Calculated properties

Calculations on a neutral Sb vacancy (site 1 of 5) in Ga2Al4AsSb5 (C2) (36-atom cell) with r²SCAN yield a mean outward relaxation of the nearest neighbours around the defect of -0.228 Å and a maximum host-atom displacement of 0.676 Å.
With LDA, we obtain for Fe₇Co intermetallic (P6̄m2) (remark: doubtful: the cells may be in different spin or electronic states, so their differences needn't come from the stated change) a near-Fermi-level density of states (DOS, window half-width ≈ 0.4 eV) of 1.335 states/eV per atom.
Calculations on the neutral point defect Hᵢ in FeIr₇ intermetallic (Fm3̄m) (supercell of 32 atoms, under iridium-rich conditions) with PET-OMat-S (machine-learned potential) yield a formation energy of 0.76 eV.
With optB88-vdW, we obtain for the point defect Al_Ni in CuAl2-type Ta₂Ni (on 1 of 8 sublattice sites) a near-Fermi-level density of states (DOS, window half-width ≈ 0.4 eV) of 0.939 states/eV per atom.
With r²SCAN, we obtain for CdHg5Te6 (P31m) a calculated density of 7.316 g/cm3, a mean nearest-neighbour distance of 2.846 Å, an a-axis lattice constant of 8.040 Å, a unit-cell edge length c of 7.626 Å, an average distance from Hg to its 4 nearest neighbors of 2.849 Å and an average distance from Cd to its 4 nearest neighbors of 2.844 Å.
With PET-MAD-S 1.6 (machine-learned potential), we obtain for Ba₃SrZn₈Al₂Sn₆ (Fmm2) a polycrystalline transverse sound velocity of 2.089 km s⁻¹ and a Debye temperature from elastic constants of 239.2 K.
Calculations on In₃AlGaP₂As₃ (Pm) with HSE06 yield a calculated energy band gap of 1.03 eV.
Calculations on a neutral Zr vacancy in ZrCu2Zn (Fm-3m) (32-atom cell, from the pure elements) with PET-OMat-S (machine-learned potential) yield a formation energy of 1.77 eV.